formula & symmetry & case & theory & remark & result \\
\hline
Hf$_6$Ir$_5$Rh & P-1 & neutral antisite Ir on the Hf sublattice (IrHf) (site 1 of 3), 24-site supercell, all Δμ = 0 relative to the elemental phases & r2SCAN & - & formation energy 3.1 eV \\
(1 0 0) Cd$_3$Zn$_2$S$_2$Te$_3$ surface & Imm2 & film thickness 8.6 Å & HSE06 & - & γ$_{surf}$ 0.3 J/m2 \\
(0001) MnFe$_2$Ni$_2$ surface & R-3m & film thickness 4.0 Å & HISS & doubtful: the cells may be in different spin or electronic states, so their differences needn't come from the stated change & average DOS within approximately ±0.2 eV of the Fermi level 0.187 states/eV per atom; spin polarization ratio near the Fermi energy 67.29 % \\
In$_5$Al$_2$SiSb$_6$ & P1 & two widely spaced dopants & AM05 & - & calculated width of the largest electronic gap close to E$_F$ 0.238 eV; calculated energy separation between the highest filled and lowest empty states 0.000 eV \\
SrAgIn$_2$Sn & I4mm & neutral Ag interstitial (Ag$_{i}$), 25-atom supercell & r2SCAN & - & maximum host-atom displacement 0.809 Å \\
CsMnVCl$_6$ & P312 & neutral Cs interstitial (Cs$_{i}$), 27-atom supercell & r2SCAN & - & maximum host-atom displacement 0.435 Å \\
In$_8$P$_5$As$_3$ & P3m1 & neutral In vacancy (VIn) (site 3 of 8), 48-atom supercell & HISS & - & calculated energy separation between the highest filled and lowest empty states 0.000 eV \\
Ta$_2$Pt & I4/mcm & Nb at the Ta position (NbTa), substituted fraction x = 1/16 & PBEsol & - & average DOS within approximately ±0.4 eV of the Fermi level 0.759 states/eV per atom \\
AlRh$_7$Ni$_6$Ag$_2$ & I-42m & - & MACE-MPA-0 (machine-learned potential) & - & formation energy 0.0 eV/atom \\
La2Pd2Ge & P4/mbm & - & MACE-MPA-0 (machine-learned potential) & - & modulus of rigidity (Hill average) 25.08 GPa; E$_{VRH}$ 67.18 GPa; elastic stiffness c11 91.52 GPa; elastic stiffness c12 58.83 GPa; elastic stiffness c13 57.74 GPa; elastic stiffness c33 95.28 GPa \\
TiB & Pnma & (110) surface, 8.1 Å film & r2SCAN & - & vacuum work function 3.9 eV \\
ZrNb$_2$P & Cmcm & - & r2SCAN & - & unit-cell parameter a 3.538 Å; unit-cell edge length b 9.981 Å; cell parameter along the c axis 8.022 Å \\